Relaxed structures from a DFT study of interstitial H at the asymmetric 52.2° grain boundary (3 -4 0)/(2 -11 10) (Σ75) in bcc Mo

They can include metastable forms and reference structures, such as a clean host or a free molecule. Learned potentials proposed many of the starting structures, and made any amorphous part.

The boundary with its guest (H2Mo294), relaxed in r2SCAN:
296
Lattice="9.4523 0 -0.0057 -3.1508 15.7539 0.0029 2.8093 -1.0573 31.3724" pbc="T T T"
Mo -1.575 7.877 0
Mo 1.575 7.875 0.005
Mo 4.707 7.881 -0.003
Mo 0.03 5.671 0.31
Mo 3.179 5.675 0.302
Mo 6.327 5.671 0.302
Mo 1.614 3.465 0.609
Mo 4.762 3.465 0.613
Mo 7.913 3.463 0.619
Mo 0.013 1.251 0.935
Mo 3.171 1.252 0.93
Mo 6.312 1.252 0.934
Mo -1.593 14.809 1.268
Mo 1.554 14.81 1.283
Mo 4.701 14.811 1.274
Mo -0.043 12.624 1.588
Mo 3.103 12.614 1.601
Mo 6.256 12.621 1.586
Mo -1.62 10.403 1.887
Mo 1.538 10.404 1.907
Mo 4.684 10.406 1.901
Mo 0.005 8.179 2.203
Mo 3.151 8.179 2.217
Mo 6.288 8.177 2.204
Mo 1.617 5.974 2.533
Mo 4.763 5.99 2.528
Mo 7.919 5.98 2.525
Mo 0.059 3.796 2.809
Mo 3.212 3.804 2.798
Mo 6.362 3.803 2.805
Mo 1.62 1.566 3.09
Mo 4.769 1.564 3.115
Mo 7.906 1.555 3.119
Mo -0.042 15.108 3.517
Mo 3.095 15.111 3.529
Mo 6.253 15.109 3.496
Mo -1.657 12.945 3.792
Mo 1.489 12.974 3.834
Mo 4.641 12.962 3.807
Mo 3.068 10.715 4.091
Mo 6.212 10.748 4.065
Mo -0.085 10.751 4.05
Mo 7.845 8.472 4.338
Mo 1.607 8.451 4.404
Mo 4.702 8.486 4.422
Mo 0.087 6.244 4.808
Mo 3.237 6.274 4.784
Mo 6.393 6.253 4.78
Mo 1.715 4.096 5.027
Mo 4.863 4.126 5.007
Mo 8.016 4.109 5.028
Mo 0.134 1.88 5.169
Mo 3.279 1.893 5.182
Mo 6.409 1.897 5.208
Mo -1.73 15.41 5.723
Mo 4.51 15.371 5.857
Mo 1.385 15.387 6.045
Mo 2.912 13.225 6.099
Mo -0.234 13.256 6.128
Mo 6.105 13.317 6.099
Mo 1.393 11.004 6.191
Mo 4.561 11.1 6.205
Mo 7.671 11.07 6.205
Mo -0.102 8.788 6.323
Mo 6.262 8.748 6.441
Mo 3.186 8.727 6.648
Mo 4.957 6.558 7.127
Mo 8.212 1.908 7.221
Mo 3.466 4.303 7.224
Mo 1.805 6.392 7.233
Mo 8.134 6.582 7.205
Mo 1.976 1.907 7.27
Mo 5.116 2.19 7.334
Mo 0.291 4.178 7.257
Mo 6.648 4.411 7.291
Mo 1.073 8.807 8.4
Mo 7.82 9.43 8.442
Mo 2.696 11.004 8.42
Mo 5.228 10.149 8.458
Mo -0.126 11.638 8.475
Mo 6.768 12.391 8.508
Mo 4.221 13.239 8.488
Mo 1.494 14.022 8.534
Mo -1.154 14.688 8.585
Mo 5.684 15.41 8.729
Mo 6.177 0.348 8.952
H 1.52 12.27 9.03
Mo 3.466 1.041 9.217
Mo 0.71 1.924 9.404
Mo 7.56 2.727 9.457
Mo 2.288 4.114 9.544
Mo 4.94 3.398 9.57
Mo 9.129 4.922 9.66
Mo 6.505 5.626 9.71
Mo 3.929 6.3 9.706
Mo 1.379 6.966 10.105
Mo 8.24 7.715 10.212
Mo 5.612 8.42 10.255
Mo 3.06 9.212 10.411
Mo 0.422 10.001 10.6
Mo 7.251 10.716 10.648
Mo 4.633 11.457 10.682
Mo 2.01 12.214 10.806
Mo -0.657 12.949 10.81
Mo 6.18 13.677 10.871
Mo 3.551 14.406 10.966
Mo 0.894 15.098 11.102
Mo 1.389 0.083 11.237
Mo 8.19 0.816 11.351
Mo 5.561 1.548 11.467
Mo 2.916 2.285 11.599
Mo 9.735 3.045 11.714
Mo 7.106 3.779 11.803
Mo 4.474 4.518 11.872
Mo 1.875 5.231 11.997
Mo 8.693 5.964 12.131
Mo 6.082 6.694 12.208
Mo 3.489 7.439 12.331
Mo 0.877 8.18 12.485
Mo 7.703 8.921 12.582
Mo 5.109 9.657 12.676
Mo 2.51 10.403 12.786
Mo -0.132 11.158 12.886
Mo 6.691 11.897 12.961
Mo 4.072 12.621 13.05
Mo 1.433 13.353 13.154
Mo -1.209 14.087 13.243
Mo 5.606 14.809 13.343
Mo 6.118 -0.219 13.454
Mo 3.485 0.516 13.566
Mo 10.294 1.244 13.675
Mo 7.656 1.977 13.783
Mo 5.031 2.714 13.891
Mo 2.409 3.451 13.995
Mo 9.231 4.186 14.103
Mo 6.602 4.921 14.209
Mo 3.994 5.658 14.308
Mo 1.382 6.394 14.429
Mo 8.211 7.131 14.54
Mo 5.596 7.872 14.647
Mo 2.993 8.614 14.758
Mo 0.371 9.357 14.867
Mo 7.196 10.096 14.973
Mo 4.582 10.834 15.074
Mo 1.959 11.571 15.177
Mo -0.673 12.306 15.276
Mo 6.15 13.037 15.377
Mo 3.517 13.769 15.478
Mo 0.881 14.499 15.582
Mo 10.848 -0.528 15.681
Mo 8.211 0.2 15.792
Mo 5.575 0.93 15.897
Mo 2.942 1.662 15.997
Mo 9.765 2.393 16.098
Mo 7.133 3.128 16.197
Mo 4.51 3.864 16.301
Mo 1.896 4.602 16.401
Mo 8.72 5.342 16.507
Mo 6.099 6.085 16.617
Mo 3.496 6.826 16.727
Mo 0.881 7.567 16.834
Mo 7.71 8.305 16.945
Mo 5.098 9.041 17.066
Mo 2.49 9.777 17.165
Mo -0.139 10.513 17.271
Mo 6.683 11.248 17.38
Mo 4.061 11.984 17.483
Mo 1.435 12.722 17.591
Mo -1.202 13.454 17.699
Mo 5.607 14.183 17.808
Mo 2.973 14.917 17.921
Mo 3.486 -0.111 18.031
Mo 10.301 0.611 18.131
Mo 7.659 1.345 18.22
Mo 5.02 2.077 18.324
Mo 2.401 2.802 18.413
Mo 9.224 3.541 18.488
Mo 6.582 4.296 18.588
Mo 3.983 5.041 18.698
Mo 1.389 5.777 18.792
Mo 8.215 6.519 18.889
Mo 5.603 7.26 19.043
Mo 3.01 8.005 19.166
Mo 0.399 8.734 19.243
Mo 7.217 9.468 19.377
Mo 4.618 10.181 19.502
Mo 1.986 10.92 19.572
Mo -0.643 11.653 19.66
Mo 6.176 12.414 19.775
Mo 3.531 13.151 19.907
Mo 0.902 13.883 20.023
Mo 7.703 14.616 20.137
Mo 8.198 -0.4 20.272
Mo 5.541 0.293 20.408
Mo 2.912 1.022 20.503
Mo 9.749 1.749 20.564
Mo 7.082 2.485 20.568
Mo 4.459 3.242 20.693
Mo 1.841 3.983 20.726
Mo 8.67 4.697 20.775
Mo 6.032 5.487 20.963
Mo 3.48 6.278 21.119
Mo 0.852 6.984 21.162
Mo 7.713 7.732 21.269
Mo 5.163 8.399 21.668
Mo 2.587 9.073 21.664
Mo -0.037 9.777 21.714
Mo 6.804 10.585 21.83
Mo 4.152 11.301 21.804
Mo 1.532 11.971 21.917
Mo 8.382 12.775 21.97
Mo 5.626 13.658 22.157
H 7.591 2.427 22.34
Mo 2.915 14.35 22.422
Mo 3.408 -0.712 22.646
Mo 10.246 0.01 22.789
Mo 7.598 0.676 22.84
Mo 4.871 1.459 22.886
Mo 2.323 2.308 22.866
Mo 9.218 3.061 22.899
Mo 3.864 4.55 22.916
Mo 1.272 5.268 22.932
Mo 6.396 3.695 22.954
Mo 8.019 5.892 22.974
Mo 3.976 12.509 24.041
Mo 7.287 8.306 24.141
Mo 2.444 10.288 24.083
Mo 8.801 10.521 24.117
Mo 7.116 12.792 24.104
Mo 0.958 8.117 24.169
Mo 4.135 8.141 24.247
Mo 5.626 10.395 24.15
Mo 0.88 12.791 24.154
Mo 5.906 5.972 24.726
Mo 2.83 5.95 24.933
Mo 9.194 5.911 25.051
Mo 9.326 1.443 25.246
Mo 1.421 3.629 25.169
Mo 4.531 3.599 25.169
Mo 7.699 3.695 25.183
Mo 7.707 -0.688 25.33
Mo 2.987 1.381 25.275
Mo 6.18 1.474 25.275
Mo 4.582 -0.672 25.517
Mo 10.822 -0.711 25.652
Mo 2.683 12.802 26.166
Mo 5.813 12.806 26.192
Mo 8.958 12.819 26.206
Mo 1.076 10.589 26.346
Mo 7.377 10.603 26.347
Mo 4.229 10.573 26.367
Mo 2.699 8.446 26.594
Mo 5.855 8.425 26.59
Mo 9.005 8.455 26.566
Mo 1.247 6.226 27.036
Mo 4.39 6.213 26.953
Mo 7.485 6.247 26.971
Mo 9.176 3.947 27.324
Mo 2.88 3.951 27.309
Mo 6.024 3.983 27.283
Mo 7.603 1.725 27.54
Mo 4.451 1.737 27.567
Mo 10.749 1.753 27.583
Mo 5.997 -0.413 27.845
Mo 2.839 -0.41 27.878
Mo 9.134 -0.409 27.857
Mo 1.186 13.144 28.255
Mo 4.323 13.134 28.259
Mo 7.472 13.133 28.284
Mo 2.73 10.895 28.569
Mo 5.88 10.895 28.576
Mo 9.033 10.902 28.565
Mo 1.173 8.718 28.849
Mo 4.329 8.709 28.847
Mo 7.475 8.725 28.841
Mo 2.804 6.522 29.17
Mo 5.941 6.52 29.157
Mo 9.087 6.52 29.171
Mo 4.408 4.293 29.473
Mo 7.554 4.295 29.468
Mo 10.712 4.296 29.487
Mo 2.836 2.078 29.788
Mo 5.989 2.085 29.773
Mo 9.135 2.075 29.786
Mo 4.391 -0.112 30.101
Mo 7.538 -0.111 30.091
Mo 10.685 -0.11 30.106
Mo 2.78 13.447 30.44
Mo 5.921 13.446 30.445
Mo 9.079 13.447 30.439
Mo 1.179 11.236 30.755
Mo 4.33 11.234 30.761
Mo 7.478 11.233 30.766
Mo 2.765 9.028 31.072
Mo 5.913 9.023 31.072
Mo 9.062 9.028 31.064
